Calculated properties

DFT (PBEsol) gives cubic Pt (platinum) (space group Fm-3m, No. 225) a lattice parameter a of 3.913 Å, a crystallographic density D_x of 21.64 g/cm³ and an average nearest-neighbor distance of 2.767 Å. Experimentally, it has a = 3.924 Å (cubic) and a density of 21.4 g/cm³ (fcc, 293 K).
PET-OMAD-S (machine-learned potential) gives 4H-germanium (-1% (0001) biaxial strain) (remark: without LO-TO splitting) a maximum zone-center phonon frequency (no LO-TO splitting) of 290 cm-1. When unstrained Ge (diamond, Fd-3m) is measured, the highest zone-centre phonon is 300.7 cm⁻¹ (single crystal, 298 K, Raman scattering).